Relaxed structures from a DFT study of these cases:
- tetrakis(dimethylamido)hafnium adsorbed on a full inhibitor layer of butanoic acid (bound by nPrCOOH → C4H7O2* + ½ H2; 6.1 per nm²) on bare Cu(111)
- the reaction [C4H7O2]* + Hf(NMe2)4 → NMe2* + [C4H7O2]Hf(NMe2)3* (Hf(NMe2)4 = tetrakis(dimethylamido)hafnium) at a full inhibitor layer of butanoic acid (bound by nPrCOOH → C4H7O2* + ½ H2; 6.1 per nm²) on bare Cu(111)
- the reaction Hf(NMe2)4 → C8H23HfN4* + H* (by C-H scission; Hf(NMe2)4 = tetrakis(dimethylamido)hafnium) at a full inhibitor layer of butanoic acid (bound by nPrCOOH → C4H7O2* + ½ H2; 6.1 per nm²) on bare Cu(111)
- the reaction Hf(NMe2)4 → Hf(NMe2)3* + NMe2* (Hf(NMe2)4 = tetrakis(dimethylamido)hafnium) at a full inhibitor layer of butanoic acid (bound by nPrCOOH → C4H7O2* + ½ H2; 6.1 per nm²) on bare Cu(111)
- tetrakis(dimethylamido)hafnium adsorbed on a full inhibitor layer of butanoic acid (bound by nPrCOOH → C4H7O2* + ½ H2; 6.1 per nm²), less one molecule per cell, on bare Cu(111)
- the reaction Hf(NMe2)4 → C8H23HfN4* + H* (by C-H scission; Hf(NMe2)4 = tetrakis(dimethylamido)hafnium) at a full inhibitor layer of butanoic acid (bound by nPrCOOH → C4H7O2* + ½ H2; 6.1 per nm²), less one molecule per cell, on bare Cu(111)
- the reaction [C4H7O2]* + Hf(NMe2)4 → NMe2* + [C4H7O2]Hf(NMe2)3* (Hf(NMe2)4 = tetrakis(dimethylamido)hafnium) at a full inhibitor layer of butanoic acid (bound by nPrCOOH → C4H7O2* + ½ H2; 6.1 per nm²), less one molecule per cell, on bare Cu(111)
- the reaction Hf(NMe2)4 → Hf(NMe2)3* + NMe2* (Hf(NMe2)4 = tetrakis(dimethylamido)hafnium) at a full inhibitor layer of butanoic acid (bound by nPrCOOH → C4H7O2* + ½ H2; 6.1 per nm²), less one molecule per cell, on bare Cu(111)

They can include metastable forms and reference structures, such as a clean host or a free molecule. Learned potentials proposed many of the starting structures, and made any amorphous part.

A slab (C40Cu108H80HfN4O16), relaxed in r2SCAN+rVV10 with the first 54 atoms held:
249
Lattice="13.0813 0 0 -6.5407 11.3288 0 0 0 32.5" pbc="T T F"
Cu 2.907 0 6
Cu 7.267 0 6
Cu 11.628 0 6
Cu 0.727 1.259 6
Cu 5.087 1.259 6
Cu 9.448 1.259 6
Cu -1.454 2.518 6
Cu 2.907 2.518 6
Cu 7.267 2.518 6
Cu 0.727 3.776 6
Cu 5.087 3.776 6
Cu 9.448 3.776 6
Cu -1.454 5.035 6
Cu 2.907 5.035 6
Cu 7.267 5.035 6
Cu -3.634 6.294 6
Cu 0.727 6.294 6
Cu 5.087 6.294 6
Cu -1.454 7.553 6
Cu 2.907 7.553 6
Cu 7.267 7.553 6
Cu -3.634 8.811 6
Cu 0.727 8.811 6
Cu 5.087 8.811 6
Cu -5.814 10.07 6
Cu -1.453 10.07 6
Cu 2.907 10.07 6
Cu 1.454 0 8.056
Cu 5.814 0 8.056
Cu 10.174 0 8.056
Cu -0.727 1.259 8.056
Cu 3.634 1.259 8.056
Cu 7.994 1.259 8.056
Cu 1.454 2.518 8.056
Cu 5.814 2.518 8.056
Cu 10.174 2.518 8.056
Cu -0.727 3.776 8.056
Cu 3.634 3.776 8.056
Cu 7.994 3.776 8.056
Cu -2.907 5.035 8.056
Cu 1.454 5.035 8.056
Cu 5.814 5.035 8.056
Cu -0.727 6.294 8.056
Cu 3.634 6.294 8.056
Cu 7.994 6.294 8.056
Cu -2.907 7.553 8.056
Cu 1.454 7.553 8.056
Cu 5.814 7.553 8.056
Cu -5.087 8.811 8.056
Cu -0.727 8.811 8.056
Cu 3.634 8.811 8.056
Cu -2.907 10.07 8.056
Cu 1.454 10.07 8.056
Cu 5.814 10.07 8.056
Cu 2.16 1.231 10.101
Cu 6.558 1.235 10.08
Cu 10.869 1.253 10.109
Cu -0.012 2.489 10.107
Cu 4.365 2.505 10.077
Cu 8.754 2.528 10.125
Cu -2.174 3.782 10.129
Cu 2.154 3.775 10.084
Cu 6.533 3.778 10.1
Cu -0.042 5.019 10.054
Cu 4.324 4.991 10.125
Cu 2.18 6.281 10.139
Cu 6.536 6.262 10.105
Cu -0.025 7.522 10.081
Cu 4.339 7.539 10.11
Cu 8.698 7.517 10.1
Cu -2.184 8.765 10.073
Cu 2.192 8.794 10.11
Cu 6.537 8.808 10.095
Cu 4.351 10.039 10.107
Cu -4.383 10.076 10.107
Cu 0.008 10.073 10.081
Cu -6.534 11.325 10.128
Cu -2.21 11.309 10.081
Cu 8.721 5.023 10.177
Cu -2.193 6.255 10.167
Cu 2.18 11.308 10.159
Cu 2.91 2.508 12.021
Cu 7.273 2.502 12.037
Cu 0.675 3.771 12.036
Cu 0.655 6.293 12.045
Cu -3.657 8.826 12.028
Cu 0.712 8.784 12.046
Cu -1.472 10.034 12.047
Cu 5.094 1.231 12.05
Cu 11.606 2.466 12.084
Cu 5.043 6.233 12.056
Cu 7.213 7.526 12.111
Cu -1.459 7.566 12.15
Cu 5.093 8.771 12.123
Cu 5.081 11.306 12.066
Cu 9.395 1.24 12.208
Cu 0.752 1.271 12.225
Cu 5.089 3.711 12.169
Cu 9.488 3.838 12.203
Cu 2.911 4.971 12.231
Cu 7.236 5.004 12.228
Cu 9.4 6.353 12.196
Cu 2.874 7.509 12.228
Cu 2.925 10.035 12.187
Cu -5.813 10.087 12.174
Cu -3.589 11.315 12.189
Cu 0.663 11.264 12.192
O 0.289 5.011 13.573
O 6.076 8.012 13.94
O -1.483 2.591 14.001
O 3.098 0.34 14.142
O 8.871 1.429 14.138
O -1.54 7.538 14.147
O 7.051 0.119 14.189
O 1.257 1.632 14.171
O 5.198 3.574 14.152
O 9.918 4.05 14.21
O -3.708 6.957 14.157
O 2.818 7.722 14.234
O 3.256 9.927 14.153
O 7.23 9.917 14.178
O 7.08 4.774 14.348
O 2.416 4.853 14.266
C 1.208 5.055 14.479
C -2.69 7.566 14.648
C 6.669 8.9 14.641
C 7.89 0.89 14.723
C 2.295 1.146 14.696
C 10.754 3.209 14.683
C 6.065 4.165 14.834
C 3.094 8.832 14.762
Cu 8.709 5.289 15.437
H -3.41 9.349 15.424
H 0.126 6.339 15.71
C 0.665 5.391 15.837
C -2.939 8.446 15.841
H 10.488 0.784 15.899
H 3.29 2.518 15.907
H 12.147 1.285 16.022
H -0.108 4.642 16.036
H 4.23 5.608 16.033
H -1.053 9.441 16.001
C 2.691 1.613 16.083
C 6.709 8.678 16.132
C 7.721 1.239 16.189
H 5.588 1.388 16.196
C 10.763 2.899 16.161
H 7.937 2.308 16.284
C 5.828 4.211 16.323
H 7.41 7.847 16.292
C 3.191 8.889 16.271
C 11.156 1.455 16.445
H 5.757 6.344 16.43
H 5.73 8.315 16.444
H 1.309 9.904 16.437
H 3.372 0.867 16.501
H -3.678 7.959 16.478
H 9.793 3.162 16.59
H 5.207 3.36 16.602
H -1.584 3.556 16.64
H 3.655 7.968 16.635
H 1.198 8.176 16.633
C -1.704 8.832 16.633
H 3.82 9.739 16.551
H -5.026 10.286 16.569
H 8.52 0.728 16.74
H 0.981 2.768 16.694
C 5.105 5.507 16.681
H 6.365 10.691 16.697
H -0.359 11.167 16.685
C 6.369 0.906 16.788
H 6.784 4.142 16.85
H 2.356 6.277 16.78
H 2.28 4.543 16.942
H -1.126 7.936 16.884
C 1.806 9.045 16.893
C 7.094 9.909 16.923
C 1.671 5.449 16.961
H 0.866 1.075 17.075
C 1.559 1.914 17.054
H -1.861 5.653 17.172
N 9.109 5.748 17.231
H -2.69 10.455 17.684
C 11.127 1.171 17.939
C -2.707 5.707 17.856
H 7.15 5.994 17.929
C -2.088 9.57 17.909
C 4.688 5.548 18.148
H 11.409 0.141 18.172
C 8.181 5.866 18.238
C 6.286 1.309 18.255
H 10.124 1.338 18.345
C 0.988 5.611 18.309
H 0.404 6.536 18.33
H 6.519 2.369 18.392
H 3.951 4.773 18.363
H 4.24 6.51 18.412
C 1.886 9.212 18.403
C 7.146 9.652 18.42
H 11.815 1.832 18.48
C 2.082 2.155 18.465
H 2.807 2.973 18.493
H 0.302 4.778 18.503
H -2.543 6.628 18.487
H -1.215 9.904 18.473
H -2.601 4.813 18.552
H -2.689 8.93 18.566
H 5.289 1.135 18.666
H -5.136 8.943 18.658
H 2.469 10.1 18.666
H 2.589 1.263 18.844
H 5.528 5.376 18.827
H 6.204 9.229 18.786
H 7 0.736 18.856
H 8.389 6.786 18.907
H 2.371 8.348 18.867
H 0.895 9.318 18.851
H 8.166 4.954 18.96
H -5.738 10.57 18.981
H 1.705 5.651 19.133
H 1.275 2.401 19.16
H -0.793 8.003 20.044
H -0.877 6.247 20.219
H 10.097 2.163 20.453
H 8.565 3.045 20.471
Hf 9.435 5.813 20.576
C -1.058 7.195 20.739
H 7.518 7.99 20.738
H 5.995 7.109 20.894
C 9.485 2.86 21.038
N -2.436 7.294 21.185
N 10.197 4.1 21.304
H -2.502 9.403 21.278
H -0.961 3.23 21.383
C 6.967 7.289 21.372
N 7.709 6.051 21.559
H -0.361 7.232 21.588
C -2.687 8.522 21.909
H 9.199 2.358 21.973
C -1.632 3.857 21.988
H 6.025 4.851 21.995
H -1.122 4.796 22.206
H 6.784 7.788 22.334
H -3.72 8.558 22.256
C 6.999 5.129 22.422
H 7.581 4.22 22.574
H -2.032 8.6 22.787
H -1.798 3.336 22.941
H 6.81 5.58 23.406

A slab (C40Cu108H80HfN4O16), relaxed in r2SCAN+rVV10 with the first 54 atoms held:
249
Lattice="13.0813 0 0 -6.5407 11.3288 0 0 0 32.5" pbc="T T F"
Cu 2.907 0 6
Cu 7.267 0 6
Cu 11.628 0 6
Cu 0.727 1.259 6
Cu 5.087 1.259 6
Cu 9.448 1.259 6
Cu -1.454 2.518 6
Cu 2.907 2.518 6
Cu 7.267 2.518 6
Cu 0.727 3.776 6
Cu 5.087 3.776 6
Cu 9.448 3.776 6
Cu -1.454 5.035 6
Cu 2.907 5.035 6
Cu 7.267 5.035 6
Cu -3.634 6.294 6
Cu 0.727 6.294 6
Cu 5.087 6.294 6
Cu -1.454 7.553 6
Cu 2.907 7.553 6
Cu 7.267 7.553 6
Cu -3.634 8.811 6
Cu 0.727 8.811 6
Cu 5.087 8.811 6
Cu -5.814 10.07 6
Cu -1.453 10.07 6
Cu 2.907 10.07 6
Cu 1.454 0 8.056
Cu 5.814 0 8.056
Cu 10.174 0 8.056
Cu -0.727 1.259 8.056
Cu 3.634 1.259 8.056
Cu 7.994 1.259 8.056
Cu 1.454 2.518 8.056
Cu 5.814 2.518 8.056
Cu 10.174 2.518 8.056
Cu -0.727 3.776 8.056
Cu 3.634 3.776 8.056
Cu 7.994 3.776 8.056
Cu -2.907 5.035 8.056
Cu 1.454 5.035 8.056
Cu 5.814 5.035 8.056
Cu -0.727 6.294 8.056
Cu 3.634 6.294 8.056
Cu 7.994 6.294 8.056
Cu -2.907 7.553 8.056
Cu 1.454 7.553 8.056
Cu 5.814 7.553 8.056
Cu -5.087 8.811 8.056
Cu -0.727 8.811 8.056
Cu 3.634 8.811 8.056
Cu -2.907 10.07 8.056
Cu 1.454 10.07 8.056
Cu 5.814 10.07 8.056
Cu 2.164 1.236 10.1
Cu 6.559 1.242 10.082
Cu 10.868 1.255 10.108
Cu -0.013 2.488 10.106
Cu 4.369 2.514 10.087
Cu 8.755 2.536 10.128
Cu -2.167 3.782 10.13
Cu 2.154 3.776 10.089
Cu 6.531 3.781 10.102
Cu -0.038 5.018 10.05
Cu 4.321 4.991 10.132
Cu 2.18 6.282 10.141
Cu 6.537 6.265 10.096
Cu -0.024 7.526 10.08
Cu 4.339 7.537 10.1
Cu 8.701 7.518 10.099
Cu -2.183 8.77 10.072
Cu 2.193 8.797 10.107
Cu 6.54 8.811 10.092
Cu 4.349 10.043 10.101
Cu -4.386 10.08 10.111
Cu 0.007 10.077 10.078
Cu -6.534 11.321 10.131
Cu -2.21 11.316 10.082
Cu 8.735 5.027 10.166
Cu -2.183 6.26 10.17
Cu 2.179 11.312 10.157
Cu 2.915 2.512 12.031
Cu 7.269 2.512 12.044
Cu 0.67 3.766 12.038
Cu 5.036 6.234 12.049
Cu 0.648 6.293 12.041
Cu -3.659 8.833 12.026
Cu 0.715 8.788 12.041
Cu -1.474 10.047 12.044
Cu 5.092 1.247 12.058
Cu 11.605 2.457 12.091
Cu 7.222 7.529 12.098
Cu 5.083 8.771 12.101
Cu 5.074 11.299 12.066
Cu 9.389 1.245 12.205
Cu 0.747 1.259 12.205
Cu 5.087 3.722 12.214
Cu 9.52 3.848 12.206
Cu 7.267 5.006 12.177
Cu -3.654 6.365 12.192
Cu 2.873 7.509 12.221
Cu -1.452 7.587 12.159
Cu 2.923 10.04 12.188
Cu 7.26 10.075 12.203
Cu -3.594 11.316 12.191
Cu 0.662 11.265 12.181
Cu 2.891 4.972 12.255
O 0.218 5.015 13.554
O 6.135 7.873 13.895
O 11.578 2.523 14.017
O 8.778 1.495 14.115
O 1.18 1.561 14.149
O 7.003 0.13 14.171
O 3.039 0.293 14.153
O 5.212 3.869 14.226
O 9.973 4.06 14.231
O 7.232 4.85 14.221
O -3.663 6.963 14.164
O -1.533 7.673 14.167
O 2.839 7.717 14.221
O 7.18 9.826 14.226
O 3.227 9.932 14.159
O 2.325 4.868 14.306
C 1.114 5.07 14.486
C 6.646 8.775 14.643
C 7.796 0.953 14.698
C 2.208 1.079 14.695
C 10.761 3.173 14.703
C -2.685 7.632 14.663
C 6.15 4.467 14.792
C 3.067 8.832 14.76
H -3.513 9.372 15.436
Cu 8.831 5.335 15.451
H 0.004 6.377 15.67
C 0.521 5.421 15.823
H 10.25 0.765 15.904
H 3.148 2.46 15.92
C -3.001 8.493 15.856
H 11.952 1.096 15.997
H 5.505 1.93 15.987
H -0.275 4.687 15.984
C 7.56 1.352 16.141
C 2.557 1.551 16.088
C 6.611 8.51 16.128
H -1.159 9.567 16.07
C 10.74 2.841 16.178
H 3.975 5.282 16.178
H 7.942 2.37 16.262
C 6.045 4.817 16.251
H 6.443 5.834 16.316
H 7.374 7.74 16.309
C 3.091 8.886 16.271
H 1.215 9.938 16.325
H 5.736 0.253 16.383
C 10.991 1.361 16.441
H 5.651 8.045 16.363
H 3.237 0.821 16.531
H -3.726 7.962 16.477
H 1.069 8.212 16.513
C 6.113 1.255 16.595
H 0.816 2.692 16.612
H 9.798 3.187 16.611
H 3.722 9.722 16.586
H -1.546 3.415 16.67
H 3.511 7.955 16.664
C -1.811 8.941 16.683
H -5.247 10.162 16.716
H 6.125 10.502 16.694
H 8.198 0.714 16.766
H 6.754 4.183 16.795
C 4.657 4.753 16.845
H 2.187 6.272 16.849
C 1.674 9.072 16.809
H 4.316 3.716 16.864
H 0.707 1.003 17.028
C 1.39 1.853 17.014
H 2.054 4.542 17.016
C 1.471 5.463 16.998
H -1.208 8.073 16.972
C 6.859 9.743 16.975
H -1.85 5.639 17.164
N 9.132 5.713 17.302
H -2.888 10.551 17.66
C 10.963 1.061 17.931
C -2.679 5.691 17.866
C -2.277 9.685 17.927
H 11.111 -0.001 18.141
C 5.965 1.576 18.076
H 7.195 5.967 18.122
H 6.358 2.572 18.309
C 4.615 5.33 18.254
C 0.737 5.642 18.317
H 4.911 6.386 18.262
H 0.133 6.554 18.311
C 1.664 9.236 18.321
H 10.002 1.351 18.369
H 4.92 1.551 18.393
C 1.86 2.138 18.436
C 8.246 5.859 18.372
H 11.749 1.612 18.46
H 2.577 2.963 18.47
H 0.068 4.797 18.515
H -2.477 6.632 18.5
C 6.784 9.466 18.468
H -1.444 10.047 18.534
H -2.521 4.812 18.59
H -2.906 9.042 18.557
H 2.222 10.129 18.621
H 6.52 0.857 18.688
H 3.613 5.271 18.683
H 5.817 9.03 18.742
H 0.647 9.332 18.707
H 2.131 8.376 18.811
H 7.565 8.765 18.777
H 2.357 1.26 18.859
H 5.289 4.789 18.926
H 8.493 6.798 18.975
H 1.026 2.396 19.094
H 8.291 4.979 19.101
H 6.914 10.382 19.051
H 1.431 5.714 19.158
H 10.766 3.126 20.152
H 0.113 7.584 20.347
H -1.528 8.235 20.302
H 9.299 2.23 20.566
Hf -3.226 5.897 20.56
H 7.012 6.119 20.845
C -0.83 7.64 20.902
H 6.777 7.87 20.935
C 10.058 2.919 20.961
N -1.369 6.318 21.177
H 0.504 5.368 21.387
C 7.253 7.014 21.43
N 9.46 4.143 21.464
N 8.69 7.193 21.555
H 10.611 2.392 21.751
H -0.639 8.194 21.832
C -0.438 5.505 21.933
H -4.461 9.27 21.929
H -0.867 4.524 22.134
H 7.701 3.23 22.198
H 6.785 6.887 22.416
C -4.061 8.345 22.367
C 8.528 3.871 22.538
H -2.981 8.449 22.464
H 8.108 4.799 22.927
H -0.196 5.976 22.896
H 9.025 3.35 23.368
H -4.485 8.248 23.376

A slab (C40Cu108H80HfN4O16), relaxed in r2SCAN+rVV10 with the first 54 atoms held:
249
Lattice="13.0813 0 0 -6.5407 11.3288 0 0 0 32.5" pbc="T T F"
Cu 2.907 0 6
Cu 7.267 0 6
Cu 11.628 0 6
Cu 0.727 1.259 6
Cu 5.087 1.259 6
Cu 9.448 1.259 6
Cu -1.454 2.518 6
Cu 2.907 2.518 6
Cu 7.267 2.518 6
Cu 0.727 3.776 6
Cu 5.087 3.776 6
Cu 9.448 3.776 6
Cu -1.454 5.035 6
Cu 2.907 5.035 6
Cu 7.267 5.035 6
Cu -3.634 6.294 6
Cu 0.727 6.294 6
Cu 5.087 6.294 6
Cu -1.454 7.553 6
Cu 2.907 7.553 6
Cu 7.267 7.553 6
Cu -3.634 8.811 6
Cu 0.727 8.811 6
Cu 5.087 8.811 6
Cu -5.814 10.07 6
Cu -1.453 10.07 6
Cu 2.907 10.07 6
Cu 1.454 0 8.056
Cu 5.814 0 8.056
Cu 10.174 0 8.056
Cu -0.727 1.259 8.056
Cu 3.634 1.259 8.056
Cu 7.994 1.259 8.056
Cu 1.454 2.518 8.056
Cu 5.814 2.518 8.056
Cu 10.174 2.518 8.056
Cu -0.727 3.776 8.056
Cu 3.634 3.776 8.056
Cu 7.994 3.776 8.056
Cu -2.907 5.035 8.056
Cu 1.454 5.035 8.056
Cu 5.814 5.035 8.056
Cu -0.727 6.294 8.056
Cu 3.634 6.294 8.056
Cu 7.994 6.294 8.056
Cu -2.907 7.553 8.056
Cu 1.454 7.553 8.056
Cu 5.814 7.553 8.056
Cu -5.087 8.811 8.056
Cu -0.727 8.811 8.056
Cu 3.634 8.811 8.056
Cu -2.907 10.07 8.056
Cu 1.454 10.07 8.056
Cu 5.814 10.07 8.056
Cu 2.15 1.238 10.146
Cu 6.528 1.253 10.122
Cu 10.874 1.262 10.103
Cu -0.016 2.491 10.083
Cu 4.356 2.51 10.059
Cu 8.7 2.506 10.134
Cu 10.904 3.741 10.113
Cu 2.197 3.767 10.089
Cu 6.554 3.76 10.111
Cu -0.002 5.036 10.072
Cu 8.719 5.016 10.078
Cu 4.341 5.052 10.136
Cu -2.171 6.311 10.094
Cu 6.524 6.285 10.121
Cu -0.02 7.519 10.134
Cu 8.715 7.54 10.069
Cu -2.183 8.809 10.147
Cu 2.171 8.765 10.072
Cu 6.526 8.798 10.129
Cu 4.366 10.028 10.06
Cu -4.359 10.069 10.133
Cu -0.008 10.072 10.092
Cu -2.203 11.313 10.141
Cu 2.176 11.318 10.057
Cu 6.549 11.311 10.089
Cu 2.168 6.284 10.16
Cu 4.353 7.517 10.173
Cu 0.719 3.776 12.008
Cu 5.102 3.794 12.048
Cu 2.891 10.026 11.997
Cu 5.031 11.274 12.008
Cu 9.437 1.233 12.136
Cu 5.093 1.281 12.099
Cu 2.894 2.524 12.089
Cu -1.467 5.007 12.075
Cu 7.328 5.015 12.105
Cu -3.585 6.234 12.052
Cu 7.291 7.516 12.095
Cu -3.644 8.783 12.122
Cu 0.719 8.791 12.065
Cu 7.241 10.104 12.139
Cu 0.752 11.294 12.1
Cu 0.669 1.257 12.199
Cu 7.249 2.524 12.224
Cu 11.61 2.528 12.234
Cu 9.483 3.739 12.157
Cu 2.903 5.016 12.197
Cu 0.674 6.251 12.209
Cu -1.46 7.54 12.229
Cu 2.865 7.546 12.205
Cu 5.076 8.788 12.178
Cu -1.416 10.097 12.17
Cu -3.666 11.317 12.239
Cu 5.12 6.266 12.289
O 8.502 0.449 13.837
N -0.518 1.706 13.766
O 4.096 2.183 13.758
O -4.62 8.064 13.82
H 4.771 11.294 13.948
O 7.497 5.183 14.027
O 4.796 8.925 14.127
O -5.735 9.973 14.131
O 7.115 2.158 14.239
H 0.842 3.261 14.195
O 2.676 4.908 14.157
O 0.67 5.925 14.168
O -1.659 7.863 14.186
O 2.774 7.958 14.162
O -1.134 10.048 14.16
O 2.919 0.365 14.29
O 5.445 6.045 14.307
C 7.78 8.884 14.544
C 11.819 0.731 14.56
C 7.825 1.21 14.629
C 3.611 1.35 14.611
C 0.189 2.553 14.712
C 1.669 5.399 14.735
C 6.471 5.445 14.722
C 3.728 8.577 14.701
C -1.615 9.009 14.707
H -1.753 5.144 14.824
O 9.718 3.067 14.975
H 11.03 1.227 15.137
H 12.496 0.178 15.217
H 9.749 5.717 15.257
H 0.819 1.933 15.361
H -0.502 3.124 15.351
C -2.471 5.165 15.655
H 6.463 7.928 15.803
C 10.163 3.746 15.879
C 7.441 8.407 15.924
C 3.984 1.604 16.049
H -2.892 10.078 15.971
C 7.878 0.801 16.077
H 4.47 2.577 16.089
H 5.711 4.09 16.08
C 6.501 4.846 16.11
C -2.256 9.193 16.065
H 1.509 9.378 16.143
H 0.75 11.205 16.113
H 7.442 4.306 16.186
C 1.63 5.297 16.242
H 8.147 7.619 16.184
H -2.896 8.333 16.249
C 3.606 8.985 16.152
H 3.94 10.026 16.206
H 8.909 0.507 16.292
H 4.746 0.851 16.288
H 3.518 6.27 16.338
H 1.207 4.315 16.483
H -1.351 6.745 16.511
H 0.915 6.034 16.61
H 3.604 4.588 16.724
H 1.914 7.784 16.677
H 4.35 8.412 16.721
H 6.596 10.204 16.704
H 6.392 2.169 16.768
H 2.091 2.26 16.828
C 2.224 8.823 16.755
C 2.999 5.483 16.888
C -1.858 5.847 16.861
H 2.383 0.55 17.024
C 7.366 9.485 16.992
H -4.772 10.035 17.006
H -0.63 10.232 17.001
C 2.863 1.529 17.077
C 7.359 1.795 17.094
H 8.025 2.655 17.109
O 10.295 3.261 17.115
H 5.429 6.363 17.203
C -1.284 9.385 17.223
H 11.2 0.709 17.336
H -1.088 5.202 17.293
C 6.301 5.72 17.336
H -0.628 8.514 17.31
H 7.158 6.379 17.461
H -3.554 6.989 17.596
C -2.878 6.202 17.932
H 9.543 5.358 18.174
C 2.185 9.287 18.203
C 11.543 0.359 18.311
H 12.645 0.379 18.307
H 2.425 10.348 18.285
C 2.926 5.828 18.374
H 6.119 8.437 18.44
C 7.09 8.936 18.386
H 4.706 10.638 18.425
H 6.621 0.322 18.515
C 7.249 1.217 18.495
C 3.379 1.815 18.482
H 5.334 4.164 18.501
C -2.011 9.63 18.538
H -2.659 10.505 18.467
H 3.622 2.873 18.596
H 0.977 3.996 18.617
C 6.16 4.873 18.592
H 2.095 6.506 18.58
H 4.287 1.25 18.701
H 3.838 6.318 18.715
H 7.848 8.206 18.683
H 1.202 9.136 18.654
H 0.21 2.418 18.787
H 7.07 4.295 18.777
H -2.4 6.548 18.849
H 2.914 8.74 18.807
H -2.645 8.783 18.805
H 8.229 0.929 18.886
H 2.785 4.946 19
Hf 10.524 3.121 19.107
H 7.097 9.735 19.13
H 2.636 1.563 19.241
H 6.816 1.945 19.183
C 0.398 3.365 19.301
N 11.002 1.181 19.372
H -1.312 9.796 19.361
H 5.973 5.493 19.472
N -0.841 4.002 19.701
H -0.133 5.996 19.786
H 1.037 3.153 20.171
H 9.198 5.765 20.339
C -0.6 5.228 20.424
N 9.132 3.658 20.502
H 12.495 0.588 20.748
C 11.402 0.702 20.68
H -1.531 5.639 20.821
H 4.411 11.052 20.902
H 8.745 1.648 21.029
C 8.794 4.984 20.984
H 7.706 5.126 21.029
H 7.409 2.76 21.339
H 0.077 5.06 21.274
C 8.504 2.66 21.355
H 11.093 1.397 21.466
H 9.185 5.149 21.999
H 8.826 2.771 22.401
